DFT results

Within r2SCAN, Sr2Zn4InAl3 [P-4m2] is found to have a density of states at the Fermi level of 0.37 per eV per atom.